Si-Si bond oxidation in an aqueous medium with ClO⁻ as the oxidant (silicon represented by a SiH2(OH)-SiH3 cluster), oxidation in a single elementary step, 1 molar etchant, 3 more waters included explicitly | ωB97M-V/SMD//B3LYP-D4 (remark: this method missed its lab check; only the oxidant's O transfer was searched, and its Cl transfer may be much faster) | Gibbs free energy barrier at 25 °C (largest rise from the reactants or any preceding minimum): 36.9 kJ mol⁻¹ | log10 k (Eyring, per bond, k in s⁻¹, 25 °C, 1 M etchant): 6.3 | per-bond log_10(k_TST/L mol⁻¹ s⁻¹) at 25 °C in the dilute limit: 6.3
initially clean, unterminated 4H-SiC(11-20) after adsorbing 14.9 nm⁻² of Cl, 1.07 nm² supercell | r²SCAN+rVV10 (remark: a rebuilt layer, which a real surface needn't reach; this method missed its lab check on level shifts) | VBM of the upper half of the slab vs. vacuum: -6.26 eV | local LUMO energy in the slab's upper half (vacuum level as zero): -4.14 eV
bond-breaking step N2H4* → NH2NH* + hydrogen adatom on molybdenum (110) with a preadsorbed (CH3)3CN density of 2.9 nm⁻², supercell area of 1.75 nm² | harmonic transition-state theory on optB88-vdW//rev-vdW-DF2 (remark: the same calculation in rev-vdW-DF2 missed its lab check on clean surfaces' barriers; any barrier to entering the layer is left out) | log10 of the reactive sticking probability at 300 °C, assuming no blocking by the layer: 0.0
wurtzite aluminium nitride, nickel incorporated on the aluminum sublattice, charge -2, spin 1/2, about Cs symmetry, nucleus: Ni with 4 N at 2.06 to 2.18 Å, part of the defect and with the most spin | r²SCAN on HSE06 geometries (remark: transition-metal guests' couplings missed their lab check; much of the isotropic part may be the PAW potential's error; the orbital term is left out, and may be large) | Fermi contact term for ⁶¹Ni: 49.8 MHz
P21/c ZrO2 with 18.8% of the cations replaced by Tb, charge-balanced by O vacancies at 4.69% site concentration, stress-free, Zr26Tb6O61 SQS supercell, one configuration | HSE06 (remark: not checked against measurements; 4f levels left out) | calculated VBM–CBM gap (counting any defect levels): 5.2 eV
polar orthorhombic HfO2 (space group Pca2_1) with 6.25% of the cations replaced by Y and 6.25% by P, fully relaxed (zero stress), one Hf28Y2P2O64 SQS realization, single ferroelectric domain, Voigt axes 1 ∥ long lattice vector and 3 ∥ P counted from fluorite | LDA (remark: not checked against measurements) | piezoelectric coefficient d33: -5.6 pm/V | piezoelectric coefficient d31: 4.8 pm/V | piezoelectric coefficient d32: -5.3 pm/V | piezoelectric coefficient d15: -3.2 pm/V | piezoelectric coefficient d24: 12.8 pm/V | clamped-film piezoelectric coefficient d33,f along c: -5.72 pm/V
Sn_4/ZnO(10-10) (wurtzite, bare surface), adsorbed without reacting with the surface | HSE06+D3(BJ)//r²SCAN+rVV10 (remark: the same calculation in r2SCAN+rVV10 missed its lab check) | energy change on going from the flat-lying to the heaped or upright form: 0.77 eV
Fe_6/1T-PtSe2 (monolayer), adsorbed without reacting with the surface | HSE06+D3(BJ)//r²SCAN+rVV10 (remark: the same calculation in r2SCAN+rVV10 missed its lab check; a larger cell may hold a lower, longer shape; rests on an intact structure that is metastable against reacting with the surface; the flat form may be barely stable, or a saddle; the flat form isn't level) | energy change on going from the flat-lying to the heaped or upright form: 0.62 eV
H at an interstitial site in a-Ga2O3, 180-atom cell, configuration 4 | HISS + transition-state theory with r²SCAN prefactors (remark: a learned potential made the glass; the activation energy is too high, to judge by measurements) | lg(D / cm² s⁻¹) at 100 °C, Fermi level at EC, with trapping at charge -1: -30.5 | lg(D / cm² s⁻¹) at 200 °C, Fermi level at EC, with trapping at charge -1: -24.3 | lg(D / cm² s⁻¹) at 300 °C, Fermi level at EC, with trapping at charge -1: -20.2 | lg(D / cm² s⁻¹) at 400 °C, Fermi level at EC, with trapping at charge -1: -17.3
hydroxylated low-quartz SiO2(0001) with 9.7 geminal Si-OH per nm², etch step (*O)SiF3 + HF(g) + iPrOH(g) → *OH + CH3(CH(CH3)(OH))(g) + SiF4(g) (HF breaking the last Si-O back bond, with iPrOH as the proton's relay; once the site has reacted with 1 HF), 1.44 nm² supercell | ωB97M-V//r²SCAN+rVV10 with a CCSD(T) cluster correction (remark: r2SCAN+rVV10 missed its lab check on barriers) | activation energy from the adsorbed state: 1.31 eV | TS energy relative to separated reactants: -0.02 eV | reverse barrier from the adsorbed products: 0.81 eV | overall energy barrier, desorption included (largest energy rise from any state to any later state): 1.31 eV
reaction Rh(hfac)(CO)2* → Rh(CO)2* + hfac* on Rh(211) precovered with 11.2 B per nm², 1.78 nm² cell, hfac: hexafluoroacetylacetonate | harmonic transition-state theory on RPBE//rev-vdW-DF2 (remark: the surface itself rearranges; DFT didn't follow the whole path; may be too fast, as any rise to the separated fragments isn't counted) | log₁₀ of the forward rate constant kf (s⁻¹) at 200 °C: 7.4 | log₁₀ of the forward rate constant kf (s⁻¹) at 300 °C: 8.4 | log₁₀ of the forward rate constant kf (s⁻¹) at 400 °C: 9.2 | log10 of the reactive uptake coefficient per gas-surface collision at T = 300 °C: -6.1
SiH2CH3 adsorbed on the silicon-terminated (112) face of tetragonal MoSi2 already covered with 12.1 oxygen atoms per square nanometer, supercell area of 1.24 nm² | rev-vdW-DF2 (remark: this method missed its lab check on clean surfaces; the surface itself rearranges; the layer has a lower arrangement that the search missed; may include a further rebuilding of the surface) | formation energy E_f with respect to gaseous CH4, SiH4 and H2: -0.02 eV | adsorption energy relative to that on the clean surface (positive = destabilized): 0.61 eV